Calculated properties

The reaction Ru(tmm)(CO)3 → Ru(tmm)(CO)2* + CO (Ru(tmm)(CO)3 = tricarbonyl(trimethylenemethane)ruthenium) at a full inhibitor layer of aniline (bound by aniline → aniline*; 3.3 per nm²), less one molecule per cell, on amorphous HfO2 with 6.7 F per nm² (1.19 nm² cell) was studied in ωB97M-V//r2SCAN+rVV10 (remark: not checked against measurements; one patch of a glass that a learned potential made; the slab has a lower form), where its transition-state energy relative to the separated reactants equals 1.01 eV, its reaction barrier from the adsorbed state equals 1.76 eV, its change in transition-state energy on inhibition, inhibited minus uninhibited, most favourable site on each surface equals 0.26 eV, its ΔE_rxn (separated reactants → adsorbed products) equals 0.51 eV and its reaction energy from the separated reactants to the separated products equals 0.84 eV.
Within rev-vdW-DF2//r2SCAN+rVV10, the reaction Ru(acac)3 → Ru(acac)2* + acac* (Ru(acac)3 = tris(acetylacetonato)ruthenium) at a full inhibitor layer of butanethiol (bound by BuSH → C4H9S* + ½ H2; 5.7 per nm²), less one molecule per cell, on bare Ru(0001) slab (1.57 nm² periodic slab model) (remark: not checked against measurements; a structure isn't fully relaxed; a surface atom is drawn up, over an unknown barrier; from a constrained structure, not a true saddle) is found to have a transition-state energy relative to the separated reactants of 5.57 eV, a reaction barrier from the adsorbed state of 6.38 eV and a change in transition-state energy on inhibition, inhibited minus uninhibited, most favourable site on each surface of 8.69 eV.